Relaxed structures from a DFT study of randomly placed F atoms on Ir sites in IrAl (Pm-3m); 6.1 per 100 lattice sites, or 12% of the Ir sites

They can include metastable forms, forms that only their symmetry keeps from distorting, and reference structures, such as a clean host or a free molecule. Many lattices were held, and may come from another functional. Learned potentials proposed many of the starting structures, and made any amorphous part.

A periodic cell (106 Al, 13 F and 93 Ir atoms), relaxed in PBEsol with the lattice free:
212
Lattice="-2.9736 11.95 5.9776 3.0032 -5.9661 11.9521 14.9805 3.0055 0.0201" pbc="T T T"
Al 1.433 1.548 1.434
Al 7.526 1.474 1.441
Al 10.464 1.495 1.43
Al 4.508 1.478 1.507
Al 7.487 4.482 1.469
Al 10.471 4.515 1.523
Al 13.522 4.555 1.483
Ir 0.015 5.957 2.915
Ir 2.996 5.987 2.926
Ir 8.937 5.996 2.918
Ir 2.993 0.009 3.021
Ir 6.021 0.004 2.999
Ir 2.993 2.987 2.957
Ir 6.001 2.994 2.996
Ir 8.979 2.951 2.972
Ir 11.972 3.048 3.033
Ir 14.977 3.015 3.02
Ir 6.001 5.99 2.96
Ir 0.016 2.958 3.091
Ir 11.971 6.018 3.068
Al 1.52 7.474 4.435
Al 1.483 -1.49 4.486
Al 1.499 1.487 4.525
Al 4.488 1.505 4.493
Al 7.454 1.501 4.53
Al 10.536 1.46 4.549
Al 13.444 1.503 4.494
Al 1.506 4.506 4.459
Al 4.5 4.494 4.452
Al 7.542 4.525 4.529
Al 10.38 4.531 4.503
Al 13.505 4.519 4.514
Al -1.477 7.454 4.466
Al 4.511 7.482 4.467
Al 10.431 7.485 4.491
Al 13.516 7.523 4.494
Al 10.512 10.473 4.466
Al 4.53 -1.544 4.568
Al 7.562 7.411 4.551
Al 7.434 10.574 4.619
F 9.891 5.968 5.735
Ir 14.938 0.031 5.897
Ir 2.992 3.022 5.929
Ir 2.986 5.998 5.935
Ir 3.023 8.97 5.931
Ir 8.998 9.031 5.939
Ir 9.059 12.014 5.943
Ir 2.948 -0.008 6.017
Ir 5.92 0.029 6.009
F 11.615 0.82 6.034
Ir 9.001 2.907 5.96
Ir 5.982 3.025 6.029
Ir 14.947 3.006 6.032
Ir 11.98 3.245 6.02
Ir 0.027 5.994 5.973
Ir 5.984 5.964 5.961
Ir 12.19 6.075 6.043
Ir 0.041 8.967 5.991
Ir 11.981 8.975 5.99
Ir 2.958 11.938 5.95
Ir 12.035 11.933 5.977
Ir -0.022 11.959 6.018
Ir 11.994 14.937 6.001
Ir 8.852 -0.097 6.061
Ir 0.067 3.03 6.059
Ir 6.027 8.943 6.057
F 5.903 12.088 6.871
Al 7.623 4.529 7.409
Al 7.61 7.402 7.369
Al 4.537 10.485 7.43
Al 1.415 -1.556 7.489
Al 7.421 -1.582 7.521
Al 4.531 -1.542 7.457
Al 10.525 -1.431 7.486
Al 13.474 -1.311 7.514
Al 4.436 1.5 7.465
Al 10.419 1.488 7.546
Al 7.548 1.557 7.536
Al 4.47 4.525 7.49
Al -1.467 7.481 7.466
Al 1.53 7.493 7.461
Al 4.522 7.508 7.477
Al 10.393 7.581 7.523
Al 13.513 7.553 7.54
Al 10.444 10.447 7.528
Al -1.487 10.458 7.475
Al 1.509 10.483 7.479
Al 10.494 13.489 7.475
F 6.015 -2.862 7.639
Al 13.533 1.43 7.564
Al 1.554 1.544 7.555
Al 10.332 4.349 7.615
Al 1.614 4.446 7.572
Al 13.511 4.557 7.557
Al 7.641 10.308 7.624
F 3.719 2.558 8.822
Ir 3.128 -3.127 8.873
Ir 5.959 0.085 8.944
F 15.514 0.349 8.878
Ir 6.075 6.072 8.937
Ir 8.966 12.013 8.902
Ir 11.983 11.982 8.935
Ir 9.048 -3.04 8.991
Ir 2.94 -0.213 9.015
Ir 8.94 -0.067 8.971
Ir 11.944 0.042 9.041
Ir 12.016 3.005 8.958
Ir -0.013 3.094 9.006
Ir 6.149 3.139 8.966
Ir 14.984 3.144 9.01
Ir 8.994 5.911 8.973
Ir 0.076 6.034 8.971
Ir 3.059 6.042 8.955
Ir 11.892 6.043 8.967
Ir 0.007 8.987 8.973
Ir 2.968 8.996 8.951
Ir 5.96 9.034 9.013
Ir 12.034 9.046 8.976
Ir 6.014 11.919 9.228
F 9.037 8.416 9.274
F 9.017 2.914 10.229
Al 4.587 -1.628 10.363
Al 7.439 -1.56 10.392
Al 13.575 -1.357 10.405
Al 16.383 1.339 10.389
Al 7.511 1.5 10.393
Al 13.529 1.506 10.439
Al 1.516 1.577 10.446
Al 4.431 1.554 10.388
Al 1.57 4.529 10.444
Al 7.538 4.555 10.446
Al 7.561 7.628 10.436
Al 10.451 7.635 10.442
Al 4.516 -4.392 10.477
Al 10.484 -1.491 10.47
Al 16.564 -1.397 10.545
Al 10.412 1.567 10.452
Al 10.477 4.472 10.488
Al 13.471 4.558 10.468
Al 4.527 4.703 10.465
Al 1.573 7.496 10.519
Al 4.503 7.512 10.518
Al 13.446 7.531 10.477
Al 7.613 10.462 10.54
Al 10.346 10.547 10.487
Al 13.499 10.493 10.472
Al 4.392 10.349 10.588
F 2.715 3.018 10.731
Ir 5.836 3.051 11.816
Ir 9.039 -3.034 11.949
Ir 12.035 -2.883 11.947
Ir 5.97 0.041 11.905
Ir 8.965 -0.027 11.909
Ir 3.017 0.14 11.88
Ir 12.005 3.039 11.922
Ir -0.014 5.982 11.946
Ir 9.048 6.062 11.909
Ir 6.073 -2.982 11.955
Ir 14.993 -2.916 11.963
Ir 14.931 0.031 12.019
Ir 11.945 0.091 11.95
Ir 15.051 3.018 11.953
Ir 6.09 6.004 11.967
Ir 11.955 6.037 11.953
Ir 14.93 6.044 11.987
F 2.963 7.404 11.971
Ir 0.011 8.947 11.96
Ir 6.012 8.942 12.014
Ir 11.944 9.041 11.959
F 3.033 4.771 12.116
Ir 9.036 9.054 12.125
F 3.024 -2.297 12.236
F 8.268 3.022 12.419
Al 4.475 -1.544 13.361
Al 7.511 -1.479 13.418
Al 16.532 1.445 13.411
Al 7.546 1.524 13.401
Al 1.56 1.586 13.361
Al 4.448 1.581 13.357
Al 10.436 1.581 13.374
Al 1.558 4.5 13.399
Al 4.468 4.55 13.404
Al 7.591 4.498 13.433
Al 10.471 4.465 13.398
Al 13.492 4.503 13.433
Al 1.595 7.358 13.42
Al 13.485 1.547 13.45
Al 4.535 7.425 13.501
Al 7.565 7.491 13.481
Al 10.525 7.51 13.491
Al 13.462 7.516 13.462
Al 13.421 10.488 13.479
Ir 3.011 2.98 14.949
Ir 6.031 3.007 14.855
Ir 11.992 3.01 14.921
Ir 15.015 3.02 14.928
Ir 0.023 5.962 14.938
Ir 9.037 5.984 14.935
Ir 12.002 5.965 14.939
Ir 15.005 6.001 14.937
Ir 3.026 5.956 15.001
Ir 6.05 5.951 14.96
Ir 9.073 9.006 15.026
Ir 12.02 8.985 14.976
Ir 9.085 3.007 15.094
Al 1.509 4.484 16.445
Al 4.518 4.485 16.43
Al 4.455 7.532 16.354
Al 13.513 7.496 16.434
Al 7.589 4.543 16.509
Al 7.609 7.423 16.497
Al 10.48 7.453 16.505

A periodic cell (106 Al, 13 F and 93 Ir atoms), relaxed in PBEsol with the lattice free:
212
Lattice="0.0028 -5.9565 12.0329 -8.9577 8.9427 6.0182 -11.9506 -8.945 -3.0162" pbc="T T T"
Al -10.388 -7.627 -1.544
Ir -6.034 -3.039 -0.18
Ir -8.941 -6.012 -0.05
Ir -11.953 -9.008 0.045
Ir -11.964 -6.052 -0.048
Ir -8.929 -3.018 0.037
Ir -14.952 -6.026 0.065
Ir -0.125 -0.083 0.08
Al -4.431 -1.529 1.347
Al -13.503 -7.569 1.453
Al -10.433 -7.473 1.482
Al -16.418 -4.472 1.504
Al -13.437 -4.516 1.474
Al -10.436 -4.52 1.478
Al -7.436 -4.485 1.537
Al -4.429 -4.512 1.537
Al -1.545 -1.571 1.507
Al -13.419 -1.501 1.462
Al -10.445 -1.523 1.475
Al -7.445 -1.486 1.532
Al -1.642 1.312 1.587
F -5.186 -2.965 2.246
Ir -11.934 0.007 2.947
Ir -11.926 -8.951 3.047
Ir -8.941 -8.942 3.005
Ir -14.91 -5.993 3.046
Ir -11.943 -5.995 2.987
Ir -8.93 -5.98 3.028
Ir -5.949 -6.013 2.987
Ir -17.916 -3.002 2.998
Ir -14.932 -2.999 2.98
Ir -11.958 -3.004 2.956
Ir -8.942 -2.987 3.026
F -3.79 -0.868 2.956
Ir -14.876 -0.001 2.965
Ir -8.981 -0.018 2.979
F -18.189 0.689 3.012
Ir -8.863 2.904 2.997
Ir -5.895 2.937 3.019
F -6.061 -1.171 3.266
F -3.717 -3.066 3.821
Al -7.273 -4.325 4.385
Al -19.358 -1.457 4.441
Al -16.477 -1.399 4.4
Al -16.304 1.561 4.392
Al -13.467 1.571 4.409
Al -13.46 4.422 4.413
Al -10.44 -10.435 4.544
Al -13.433 -7.474 4.545
Al -10.453 -7.469 4.508
Al -7.362 -7.441 4.532
Al -16.415 -4.472 4.49
Al -13.433 -4.478 4.488
Al -10.447 -4.468 4.473
Al -13.422 -1.485 4.454
Al -10.439 -1.495 4.47
Al -7.411 -1.486 4.489
Al -7.364 1.402 4.454
Al -4.457 1.448 4.547
Al -10.417 1.478 4.491
Al -10.394 4.428 4.501
Al -7.423 4.436 4.501
Al -13.404 -10.433 4.593
Al -4.622 -4.564 4.602
Al -4.518 -1.495 4.566
Al -1.447 -1.483 4.569
Ir -11.928 -2.973 5.95
Ir -11.926 0.001 5.93
Ir -8.948 -8.917 5.979
Ir -14.921 -5.954 6.038
Ir -11.97 -5.943 6.018
Ir -9.124 -5.949 6.006
Ir -17.889 -2.975 5.998
Ir -14.917 -2.966 5.959
Ir -8.92 -2.999 6.01
Ir -17.86 -0.026 6.043
Ir -14.901 0.005 5.952
Ir -8.919 -0.011 6.002
Ir -11.922 2.949 6.017
Ir -14.911 2.996 6.009
Ir -8.928 2.952 6.002
Ir -5.948 2.959 6.027
Ir -11.942 5.871 6
Ir -8.949 5.92 6.02
Ir -11.918 -11.878 6.071
Ir -14.919 -8.952 6.1
Ir -11.94 -8.901 6.08
F -6.835 -6.047 6.088
Ir -5.939 -2.902 6.089
Ir -5.933 0.043 6.097
Ir -2.964 -0.029 6.064
Ir -2.89 -2.916 6.163
Al -4.59 -4.529 7.442
Al -10.411 -10.398 7.535
Al -4.63 -7.636 7.537
Al -7.328 -7.47 7.505
Al -16.405 -4.449 7.514
Al -13.413 -4.448 7.507
Al -10.44 -4.432 7.526
Al -7.389 -4.442 7.507
Al -19.378 -1.495 7.523
Al -16.394 -1.499 7.504
Al -13.421 -1.489 7.46
Al -10.426 -1.486 7.474
Al -16.392 1.481 7.502
Al -13.418 1.459 7.492
Al -10.452 1.47 7.507
Al -7.448 1.487 7.54
Al -7.46 4.469 7.516
Al -13.536 -10.552 7.578
Al -10.381 -7.478 7.576
Al -16.411 -7.415 7.555
Al -13.416 -7.437 7.574
Al -1.363 -4.525 7.597
Al -7.434 -1.467 7.558
Al -4.451 -1.475 7.604
Al -4.443 1.481 7.57
Al -10.527 4.495 7.59
Ir -3.212 -6.067 8.895
Ir -11.713 -12.065 9.013
Ir -8.88 -11.811 8.996
F -14.197 -11.686 9.041
Ir -12.157 -9.116 9.044
F -7.371 -8.918 8.981
F -9.685 -8.498 9.033
Ir -11.883 -5.965 9.028
Ir -17.898 -5.94 8.99
Ir -14.88 -5.885 9.039
Ir -8.891 -5.824 9
Ir -2.972 -3.061 9.033
Ir -20.871 -2.994 9.048
Ir -17.915 -2.987 9.026
Ir -14.904 -2.967 8.974
Ir -11.922 -2.972 8.973
Ir -8.937 -2.909 9.034
Ir -11.931 -0.073 8.966
Ir -14.908 -0.045 8.968
Ir -8.94 0.013 9.035
Ir -8.952 2.976 8.986
Ir -5.952 2.997 9.02
Ir -8.96 5.965 9.03
Ir -15 -8.844 9.059
Ir -6.003 -5.931 9.066
Ir -5.937 -2.946 9.096
Ir -5.94 0.022 9.102
Ir -11.941 2.882 9.058
Al -7.485 -10.428 10.438
Al -4.546 -7.588 10.408
Al -13.551 -10.563 10.512
Al -10.425 -10.452 10.532
Al -10.383 -7.488 10.514
Al -7.462 -7.48 10.455
Al -16.4 -7.408 10.546
Al -13.412 -7.444 10.524
Al -1.47 -4.558 10.534
Al -16.409 -4.458 10.519
Al -16.437 -1.517 10.504
Al -10.454 1.415 10.539
Al -7.442 1.494 10.547
Al -10.452 4.499 10.464
Al -7.461 4.475 10.515
Al -19.447 -4.53 10.591
Al -7.433 -4.46 10.557
Al -13.326 -4.388 10.588
Al -10.468 -4.4 10.574
Al -4.392 -4.436 10.585
Al -13.351 -1.501 10.571
Al -10.462 -1.506 10.579
Al -7.41 -1.488 10.557
Al -4.413 -1.549 10.637
Al -13.48 1.455 10.604
Ir -3.035 -6.06 11.905
F -11.859 -1.61 11.948
Ir -11.936 -9.007 11.991
Ir -14.926 -8.93 12.039
Ir -11.902 -5.981 12.009
Ir -8.928 -5.972 12.014
Ir -17.87 -5.948 11.982
Ir -14.872 -5.939 12.03
Ir -14.931 -3.005 11.959
Ir -8.898 -2.992 12.048
Ir -14.936 -0.113 11.983
Ir -8.841 -0.056 12.048
F -11.66 0.864 11.979
Ir -8.934 2.951 11.983
Ir -11.897 3.219 12.033
Ir -5.958 -6.024 12.07
Ir -17.932 -3 12.069
Ir -5.939 -3.005 12.069
Ir -5.928 0.023 12.086
Al -10.476 -4.416 13.447
Al -4.337 -4.422 13.411
Al -19.424 -4.702 13.516
Al -13.388 -4.325 13.498
Al -16.405 -1.491 13.542
Al -13.447 -1.53 13.542
Al -10.428 -1.537 13.505
Al -4.426 -1.516 13.53
Al -10.438 1.377 13.478
Al -16.488 -7.347 13.594
Al -7.342 -4.585 13.61
Al -16.297 -4.394 13.594
Al -7.388 -1.509 13.575
Al -7.516 1.571 13.618
Ir -11.848 -2.991 15.043
F -14.752 -1.707 14.998
Ir -11.882 -0.059 15.027
Ir -8.894 -0.058 15.042
Ir -5.939 0.039 15.065
F -9.769 3.168 15.061
Al -10.404 1.451 16.496
Al -7.488 1.566 16.548
